Computed values

With PET-OMat-S+D3(BJ) (machine-learned potential), we obtain for Hf2ZrS6 (space group C2/m) a lowest optical phonon at the zone centre (negative if imaginary) of 55.73 cm⁻¹.
With GGA-PBE, we obtain for trigonal NiMgO2 (space group P3m1) (keeping the FeNiO2 lattice) (remark: doubtful) a net magnetic moment of 0.50 μB per atom.